Calculations on Rh5Cu (P-3m1) with r2SCAN (remark: doubtful: it includes the strain energy of another functional's geometry) yield a formation energy from the elements of 0.03 eV per atom.
Calculations on C8H10N2 (P2_1/c) (P = 4 GPa) with G0W0+BSE yield an exciton binding energy (lowest direct state) of 1.820 eV, an energy of the first bright exciton of 6.904 eV and a refractive index at 589 nm including excitonic effects of 1.718.